DFT results

compound & case & method & remark & estimated final outward KE of ejected H following a recoil of 3.7 eV [eV] & estimated final outward KE of ejected H following a recoil of 5.201 eV [eV] \\
\hline
initially bare Si(100), with buckled dimers (p(2×2)), then modified (added HBr: 1.7 per nm²) & recoil ejection of H from the surface, kick along the outward normal to the H atom, which has 1 H-Si bond to the surface and lies 0.64 Å below the highest atom, 1.18 nm² cell at 0 K & r²SCAN molecular dynamics & not checked against measurements & 0.09 & 1.64 \\